Calculated properties

We ran PBEsol on HSE06 geometries on an indium vacancy in c-In2O3 (charge +2, spin 3/2, on the In site with 6 O at a mean 2.19 Å, about C2 symmetry, nucleus: In with 5 O at 2.10 to 2.19 Å, 4.57 Å from the atom with the most spin, mean of 2 alike) (remark: a lower, rearranged state exists; the state is in doubt; the ground state is unsure; not a gapped ground state in this method) and found that its NQCC of ¹¹⁵In is 279 MHz and its local spin population from Voronoi analysis is 0.000 electrons. We ran HSE06 on interstitial F next to interstitial F in InGaZnO4 in P2/m (Ga and Zn ordered in rows, charge -1, spin 1/2, about Cs symmetry, nucleus: In with 6 O at 2.14 to 2.24 Å, 3.12 Å from the atom with the most spin) (remark: this charge is never the stable one; the sign means little, as η is near 1) and found that its NQCC of ¹¹⁵In is 170 MHz and its quadrupole asymmetry parameter is 0.95.